GaAl2SbAs2 [P3m1, trigonal] was studied in GGA-PBE, where its Voigt–Reuss–Hill shear modulus equals 33.65 GPa, its Young's modulus (Voigt–Reuss–Hill average) equals 84.27 GPa, its elastic modulus C11 equals 105.0 GPa, its elastic modulus C12 equals 34.80 GPa, its elastic modulus C13 equals 28.12 GPa and its elastic modulus C33 equals 117.6 GPa. tetragonal SZO was studied in SevenNet-0 (machine-learned potential), where its energy relative to the Pm-3m phase equals -42.18 meV per atom.